Simulation summary

[r2SCAN meta-GGA] Ti2AlN (P63/mmc), interstitial B, most stable site, B next to 3 Al and 6 Ti: minimum B-Al distance = 2.09 Å, minimum B-Ti distance = 2.70 Å, separation of the boron atom from the closest ideal B-neighboring aluminum lattice site = 1.72 Å